Calculated properties

At the SCAN level, Pt3Cu [Pmmm, #47] (+2.4% [001] uniaxial strain) shows a DOS within ~0.2 eV of E_F of 1.314 states/eV per atom and an average v_F of 2.906 10⁵ m/s.
According to DFT (r2SCAN), platinum has a DOS within ~0.2 eV of E_F of 1.748 states/eV per atom, an average v_F of 4.363 10⁵ m/s, a shear modulus (VRH average) of 51.97 GPa, an E_VRH of 146.7 GPa, an elastic stiffness constant C11 of 333.4 GPa and an elastic stiffness constant C12 of 245.1 GPa. In experiments on it, the shear modulus is 61 GPa (fcc), the Young's modulus is 173 GPa (fcc, 293 K), the C11 is 347 GPa (fcc) and the C12 is 250.7 GPa (cubic, single crystal).
According to DFT-PBEsol, VWN2Se2 [P4/mmm, #123] has a DOS within ~0.2 eV of E_F of 0.677 states/eV per atom, a DOS spin polarization near E_F of 29.03 % and a highest spin magnetic moment among all atomic sites of 1.129 μ_B.
According to optB88-vdW, ReSSe [P-6m2, #187] has a DOS within ~0.2 eV of E_F of 1.030 states/eV per atom, a shear modulus (VRH average) of 9.55 GPa, an E_VRH of 26.48 GPa, an elastic stiffness constant C11 of 52.26 GPa, an elastic stiffness constant C12 of 43.96 GPa and an elastic stiffness constant C13 of 25.32 GPa.
According to DFT (LDA), SnTe [P63/mmc] has a DOS within ~0.2 eV of E_F of 0.162 states/eV per atom and an average v_F of 6.044 10⁵ m/s.
According to DFT (r2SCAN), CsCl-type RuSi [Pm-3m] (+1.5% biaxial strain in the (110) plane) has a DOS within ~0.2 eV of E_F of 0.111 states/eV per atom, a strain-induced change in total energy of 7.128 meV/atom and a ⟨σ_∥⟩ (tension positive) of 6.252 GPa.
According to DFT-PBE, a 2D sheet of WTaTe4 (ε_biax = -0.75% in plane) has a DOS within ~0.2 eV of E_F of 0.270 states/eV per atom and a mean in-plane 2D stress (positive = tensile) of -0.897 N/m.
At the DFT-PBE level, ZrMoN2 [P-6m2, #187] (+0.5% [1-100] uniaxial strain) shows a DOS within ~0.2 eV of E_F of 0.520 states/eV per atom, an average v_F of 2.582 10⁵ m/s, a strain-induced change in total energy of 0.305 meV/atom and a uniaxial tensile stress (negative in compression) of 1.596 GPa.
According to DFT (LDA), CuAgIn5Sn [P4mm, #99] (remark: doubtful) has a DOS within ~0.2 eV of E_F of 0.361 states/eV per atom.
According to RPBE, MnFePd6 [P4/mmm, #123] has a DOS within ~0.2 eV of E_F of 0.687 states/eV per atom, a DOS spin polarization near E_F of -21.34 % and a highest spin magnetic moment among all atomic sites of 4.023 μ_B.
At the DFT-PBE level, ordered W0.5Mo0.5N [P63/mmc, #194] (ε_biax = +1.6% in the (0001) plane, all other strains zero) shows a DOS within ~0.2 eV of E_F of 0.382 states/eV per atom, a strain-induced change in total energy of 12.23 meV/atom and a ⟨σ_∥⟩ (tension positive) of 12.38 GPa.
According to DFT-PBEsol, distrontium iridium tetroxide [I4/mmm, #139] has a DOS within ~0.2 eV of E_F of 0.549 states/eV per atom.
At the AM05 level, ordered Si0.5Ge0.5 [I-4m2, #119] shows a DOS within ~0.2 eV of E_F of 0.360 states/eV per atom and an average v_F of 13.31 10⁵ m/s.
At the DFT-PBE level, Hf2V [P-3m1] (-2% biaxial strain in the (0001) plane) shows a DOS within ~0.2 eV of E_F of 1.067 states/eV per atom, a strain-induced change in total energy of 10.18 meV/atom and a ⟨σ_∥⟩ (tension positive) of -4.181 GPa.
According to DFT-PBE, tetragonal Mn3Ga (+2% [100] uniaxial strain) has a DOS within ~0.2 eV of E_F of 0.716 states/eV per atom, an average v_F of 3.126 10⁵ m/s, a DOS spin polarization near E_F of -51.66 % and a highest spin magnetic moment among all atomic sites of 3.167 μ_B. When unstrained Mn3Ga (D0_22, I4/mmm) is measured, the ordered moment is 3.29 μB (for Mn, 2b site, total magnitude, tilted 21 deg from c-axis, neutron diffraction).
At the DFT (r2SCAN) level, ordered Ga0.5Al0.5As0.5Sb0.5 [C2/m, #12] shows a DOS within ~0.2 eV of E_F of 0.320 states/eV per atom and an average v_F of 11.57 10⁵ m/s.